{"formula": "S7TiV2", "sg": "P21/m", "xc": "r2SCAN+rVV10", "ρ [g/cm^3]": 3.23, "energy above the convex hull of competing phases [meV atom⁻¹]": 97, "cohesion energy [eV atom⁻¹]": 4.64, "total density of states (TDOS) at E_F [per eV per atom]": 0.27}
{"formula": "CrGe2TiVZr", "sg": "P21/m", "xc": "r²SCAN", "ρ [g/cm^3]": 6.64, "energy above the convex hull of competing phases [meV atom⁻¹]": 68, "cohesion energy [eV atom⁻¹]": 4.96, "total density of states (TDOS) at E_F [per eV per atom]": 0.57}
{"formula": "IrO4Si", "sg": "P21", "xc": "r²SCAN", "ρ [g/cm^3]": 7.00, "energy above the convex hull of competing phases [meV atom⁻¹]": 83, "cohesion energy [eV atom⁻¹]": 5.76, "total density of states (TDOS) at E_F [per eV per atom]": 0.26}
{"formula": "ordered Mg0.5Zn0.5Fe2O4", "sg": "R3m", "xc": "r2SCAN+U", "ρ [g/cm^3]": 4.92, "energy above the convex hull of competing phases [meV atom⁻¹]": 7}
{"formula": "CdCuO2", "sg": "Cmme", "xc": "r2SCAN+U", "ρ [g/cm^3]": 7.31, "energy above the convex hull of competing phases [meV atom⁻¹]": 60}
{"formula": "BaLa2O4", "sg": "Fd-3m", "xc": "r²SCAN", "ρ [g/cm^3]": 5.51, "energy above the convex hull of competing phases [meV atom⁻¹]": 22, "cohesion energy [eV atom⁻¹]": 6.44}
{"formula": "CuO5Zr2", "sg": "Cc", "xc": "r²SCAN", "ρ [g/cm^3]": 6.00, "energy above the convex hull of competing phases [meV atom⁻¹]": 59, "cohesion energy [eV atom⁻¹]": 6.63}
{"formula": "Nb4Si3", "sg": "I-43d", "xc": "r²SCAN", "ρ [g/cm^3]": 6.64, "energy above the convex hull of competing phases [meV atom⁻¹]": 184, "cohesion energy [eV atom⁻¹]": 6.19, "total density of states (TDOS) at E_F [per eV per atom]": 0.82}
{"formula": "BaIn2Se6Zr", "sg": "R-3m", "xc": "r²SCAN", "ρ [g/cm^3]": 5.45, "energy above the convex hull of competing phases [meV atom⁻¹]": 176, "cohesion energy [eV atom⁻¹]": 3.95}
{"formula": "cubic CTi", "xc": "r²SCAN", "ρ [g/cm^3]": 4.91, "energy above the convex hull of competing phases [meV atom⁻¹]": -48, "cohesion energy [eV atom⁻¹]": 7.13, "total density of states (TDOS) at E_F [per eV per atom]": 0.12, "experiment": "density = 4.92 g/cm³ (cubic, theoretical), cohesive energy = 7.07 eV per atom (NaCl-type)"}
{"formula": "BaSrLaMnSiHF4", "sg": "R3m", "xc": "r²SCAN", "ρ [g/cm^3]": 4.69, "energy above the convex hull of competing phases [meV atom⁻¹]": 125, "cohesion energy [eV atom⁻¹]": 4.84}
{"formula": "O3Y2", "sg": "P63/mmc", "xc": "r²SCAN", "ρ [g/cm^3]": 4.92, "energy above the convex hull of competing phases [meV atom⁻¹]": 121, "cohesion energy [eV atom⁻¹]": 7.10, "experiment": "O3Y2 (Ia-3): density = 5061 kg/m³ (single crystal, 300 K), cohesive energy = 7.257 eV per atom (heats of formation)"}
{"formula": "Rb2KP", "sg": "F-43m", "xc": "LAK", "ρ [g/cm^3]": 3.02, "energy above the convex hull of competing phases [meV atom⁻¹]": 42}
{"formula": "N2Sc4Zr", "sg": "C2/m", "xc": "r²SCAN", "ρ [g/cm^3]": 4.22, "energy above the convex hull of competing phases [meV atom⁻¹]": 25, "cohesion energy [eV atom⁻¹]": 5.72, "total density of states (TDOS) at E_F [per eV per atom]": 0.50}
{"formula": "Na4SSe4W", "sg": "P-1", "xc": "r²SCAN", "ρ [g/cm^3]": 3.65, "energy above the convex hull of competing phases [meV atom⁻¹]": 46, "cohesion energy [eV atom⁻¹]": 3.49}
{"formula": "FeLiTe2", "sg": "P-3m1", "xc": "r²SCAN", "ρ [g/cm^3]": 5.63, "energy above the convex hull of competing phases [meV atom⁻¹]": 111, "cohesion energy [eV atom⁻¹]": 3.10, "total density of states (TDOS) at E_F [per eV per atom]": 0.15}
{"formula": "Cu3O6Sc", "sg": "P21/c", "xc": "r²SCAN", "ρ [g/cm^3]": 5.57, "cohesion energy [eV atom⁻¹]": 4.70}
{"formula": "FeGe2Mn", "sg": "Pmn21", "xc": "r²SCAN", "ρ [g/cm^3]": 7.35, "cohesion energy [eV atom⁻¹]": 3.92, "total density of states (TDOS) at E_F [per eV per atom]": 0.435}
{"formula": "GeIrLi2O6", "sg": "R3", "xc": "r²SCAN", "ρ [g/cm^3]": 6.71, "energy above the convex hull of competing phases [meV atom⁻¹]": 94, "cohesion energy [eV atom⁻¹]": 4.59}
{"formula": "Au3Cs4CuGe4S16", "sg": "Cmmm", "xc": "r²SCAN", "ρ [g/cm^3]": 3.46, "energy above the convex hull of competing phases [meV atom⁻¹]": 16, "cohesion energy [eV atom⁻¹]": 3.49}
{"formula": "cubic Ca2Ge", "xc": "r²SCAN", "ρ [g/cm^3]": 2.75, "cohesion energy [eV atom⁻¹]": 3.41}
{"formula": "CaHf2N4Zn", "sg": "Cm", "xc": "r²SCAN", "ρ [g/cm^3]": 8.64, "energy above the convex hull of competing phases [meV atom⁻¹]": 10, "cohesion energy [eV atom⁻¹]": 5.92}
{"formula": "AlLaSi", "sg": "I41md", "xc": "r²SCAN", "ρ [g/cm^3]": 4.67, "energy above the convex hull of competing phases [meV atom⁻¹]": -56, "cohesion energy [eV atom⁻¹]": 4.81, "total density of states (TDOS) at E_F [per eV per atom]": 0.11}
{"formula": "SbI2Cl", "sg": "P-1", "xc": "r2SCAN+rVV10", "ρ [g/cm^3]": 4.42, "energy above the convex hull of competing phases [meV atom⁻¹]": 38, "cohesion energy [eV atom⁻¹]": 2.33}